1. aqueous-phase ligand exchange between [Ti(OH)$_4$(H$_2$O)$_2$] and NH$_3$ yielding [Ti(NH$_3$)(OH)$_4$(H$_2$O)] + H$_2$O: DLPNO-CCSD(T)/CBS//B3LYP-D4 plus ωB97M-V/SMD solvation with no outer waters (remark: not checked against measurements, and ωB97M-V/SMD's mean absolute error on binding constants is 9.3 log units) log10(K$_{eq}$) at T = 25 °C 3.3
2. aqueous-phase ligand exchange between [MoO(OH)$_3$(H$_2$O)] and C$_6$H$_6$O$_2$ yielding [MoO(C$_6$H$_4$O$_2$)(OH)(H$_2$O)$_2$] + H$_2$O, ligand, in any protonation state: catecholate: PBE0-D3(BJ)/SMD//B3LYP-D4 with 12 explicit outer waters (remark: not checked against measurements, and ωB97M-V/SMD's mean absolute error on binding constants is 2.5 log units) log10(K$_{eq}$) at T = 25 °C 3.4
3. reaction [MoO$_3$(OH)]⁻(aq) + C$_4$H$_6$O$_5$(aq) ⇌ [MoO$_2$(C$_4$H$_4$O$_5$)(OH)(H$_2$O)]⁻(aq), ligand, in any protonation state: L-malate: DLPNO-CCSD(T)/CBS//B3LYP-D4 plus ωB97M-V/SMD solvation with no outer waters (remark: not checked against measurements, and ωB97M-V/SMD's mean absolute error on binding constants is 9.3 log units) log10(K$_{eq}$) at T = 25 °C 2.2
4. the aqueous equilibrium [Ge(C2O4)(OH)4]²⁻ + C2H2O4 ⇌ [Ge(C2O4)2(OH)2]²⁻ + 2 H2O, ligand, in any protonation state: oxalate: ωB97M-V/C-PCM//B3LYP-D4 with no outer waters (remark: not checked against measurements, and ωB97M-V/SMD's mean absolute error on binding constants is 9.3 log units) log10(K$_{eq}$) at T = 25 °C 19.7
5. reaction [VO$_2$(OH)$_2$]⁻(aq) + C$_6$H$_6$O$_2$(aq) ⇌ [VO(C$_6$H$_4$O$_2$)(OH)$_2$(H$_2$O)]⁻(aq), ligand, in any protonation state: catecholate: DLPNO-CCSD(T)/CBS//B3LYP-D4 plus ωB97M-V/SMD solvation with no outer waters (remark: not checked against measurements, and ωB97M-V/SMD's mean absolute error on binding constants is 9.3 log units; a large T1 diagnostic) log10(K$_{eq}$) at T = 25 °C -5.5
6. aqueous-phase complexation reaction Hf(OH)$_4$(H$_2$O)$_2$ + C$_9$H$_7$NO ⇌ Hf(C$_9$H$_6$NO)(OH)$_3$(H$_2$O) + 2 H$_2$O, ligand, in any protonation state: 8-hydroxyquinolinate: PBE0-D3(BJ)/SMD//B3LYP-D4 with no outer waters (remark: not checked against measurements, and ωB97M-V/SMD's mean absolute error on binding constants is 9.3 log units) log10(K$_{eq}$) at T = 25 °C 7.9
7. formation of [TiO(C$_4$H$_6$O$_5$)(H$_2$O)$_4$]²⁺ from [TiO(H$_2$O)$_5$]²⁺ and C$_4$H$_6$O$_5$ in aqueous solution with release of H$_2$O, ligand, in any protonation state: L-malate: ωB97M-V/SMD//B3LYP-D4 with no outer waters (remark: not checked against measurements, and ωB97M-V/SMD's mean absolute error on binding constants is 9.3 log units) log10(K$_{eq}$) at T = 25 °C -2.3, Δ$_r$G° at 25 °C 13.2 kJ mol⁻¹
8. the aqueous equilibrium [Hf(OH)6]²⁻ + C4H6O5 ⇌ [Hf(C4H3O5)(OH)3]²⁻ + 3 H2O, ligand, in any protonation state: L-malate: ωB97M-V/SMD//B3LYP-D4 with no outer waters (remark: not checked against measurements, and ωB97M-V/SMD's mean absolute error on binding constants is 9.3 log units) log10(K$_{eq}$) at T = 25 °C 24.3, Δ$_r$G° at 25 °C -138.5 kJ mol⁻¹
9. solution-phase reaction [Sb(OH)$_4$]⁻ + C$_6$H$_8$O$_7$ ⇌ [Sb(C$_6$H$_4$O$_7$)(H$_2$O)$_2$]⁻ + 2 H$_2$O in water, ligand, in any protonation state: citrate: LC-ωPBE-D3(BJ)/SMD//B3LYP-D4 with no outer waters (remark: not checked against measurements, and ωB97M-V/SMD's mean absolute error on binding constants is 9.3 log units) log10(K$_{eq}$) at T = 25 °C 15.8
10. aqueous-phase complexation reaction Hf(OH)$_4$(H$_2$O)$_2$ + C$_6$H$_9$N$_3$O$_2$ ⇌ Hf(C$_6$H$_8$N$_3$O$_2$)(OH)$_3$(H$_2$O) + 2 H$_2$O, ligand, in any protonation state: L-histidinate: LC-ωPBE-D3(BJ)/SMD//B3LYP-D4 with no outer waters (remark: not checked against measurements, and ωB97M-V/SMD's mean absolute error on binding constants is 9.3 log units) log10(K$_{eq}$) at T = 25 °C 8.3
11. the aqueous equilibrium [Ti(PO4)(OH)3(H2O)]²⁻ + H3PO4 ⇌ [Ti(HPO4)2(OH)2(H2O)]²⁻ + H2O, ligand, in any protonation state: phosphate: r²SCAN-D4/SMD//B3LYP-D4 with 12 explicit outer waters (remark: not checked against measurements, and ωB97M-V/SMD's mean absolute error on binding constants is 2.5 log units) log10(K$_{eq}$) at T = 25 °C 4.0
12. aqueous-phase complexation reaction RuO(OH)$_4$ + C$_2$H$_2$O$_4$ ⇌ RuO$_2$(C$_2$O$_4$)(H$_2$O) + 2 H$_2$O, ligand, in any protonation state: oxalate: ωB97M-V/C-PCM//B3LYP-D4 with no outer waters (remark: not checked against measurements, and ωB97M-V/SMD's mean absolute error on binding constants is 9.3 log units) log10(K$_{eq}$) at T = 25 °C -4.2